First-principles data

AgBiSBr$_{2}$ [Cmcm, #63], point defect Bi$_{\mathrm{Ag}}^{×}$, calculated in a cell of 30 atoms by N12 (remark: doubtful) -> net magnetic moment of the simulation cell (spin only) 0.328 μB, max. atomic spin moment m$_{s}$ 0.097 μB
HfAuAg [P4/nmm, #129], point defect Ni$_{\mathrm{Au}}$, sublattice concentration 1/8 by r2SCAN -> average DOS within approximately ±0.4 eV of the Fermi level 0.398 states/eV per atom
ordered K$_{0.75}$Na$_{0.25}$HS [P1, #1] by r2SCAN -> calculated E$_{gap}$ 3.48 eV
CaY$_{2}$SnO$_{6}$ [R3, #146] by r2SCAN -> lattice parameter a 5.678 angstrom, c-axis length 14.92 angstrom
ordered SbGaS$_{0.5}$Te$_{2.5}$ [Cm, #8] by r2SCAN+D3(BJ) -> density ρ 6.043 g/cm^3, average nearest-neighbor distance 2.764 angstrom, lattice parameter a 20.95 angstrom, b lattice parameter 3.992 angstrom, c-axis length 7.248 angstrom, β (conventional cell) 107.3 degrees
Pb$_{3}$ZnSTe$_{3}$ [Amm2, #38] by PET-OMAD-S (machine-learned potential) -> polycrystalline shear modulus in the Voigt-Reuss-Hill approximation 16.62 GPa, Young's modulus E in the Hill approximation 42.85 GPa, Poisson's ratio from the Hill-averaged bulk and shear moduli 0.289, longitudinal wave speed c$_{L}$ in a polycrystal 2.755 km/s, transverse sound velocity v$_{t}$ of the polycrystalline aggregate 1.500 km/s, elastic Debye temperature θ$_{D}$ 158.6 K
rock-salt indium(II) selenide [Fm$\bar{3}$m, #225], point defect Ru$_{\mathrm{In}}$, sublattice concentration 1/16 by r2SCAN+SOC (remark: doubtful) -> ΔE$_{sub}$ 0.86 eV
CaYCuSTe$_{2}$ [Cmcm, #63], point defect Sr$_{\mathrm{Ca}}$, sublattice concentration 1/6 by PET-OMat-S (machine-learned potential) -> ΔE$_{sub}$ -0.32 eV
ordered PbS$_{0.8}$Te$_{0.2}$ [Immm, #71], (1 0 0) face, 8.5 Å slab by vdW-DF3-opt1 (remark: doubtful: it includes the strain energy of another functional's geometry) -> surface energy 0.44 J m-2
SnSi2 [P2/m], Al substituting for Si (site 2 of 4), 1 in 16 by r2SCAN+D3(BJ)-ATM -> ΔE$_{sub}$ -0.03 eV
Ca3Ir2Ge4 [C2/m], Mn substituting for Ir, 1 in 8 by PBEsol -> lattice parameter a 10.88 angstrom, b lattice parameter 4.290 angstrom, c-axis length 8.124 angstrom, average distance from the dopant site to its 4 nearest neighbors 2.406 angstrom, change in cell volume per atom -0.224 %
Y$_{6}$Bi$_{2}$SbO$_{6}$ [Fmmm, #69] by optB88-vdW (remark: doubtful: it includes the strain energy of another functional's geometry) -> formation energy per atom -3.04 eV per atom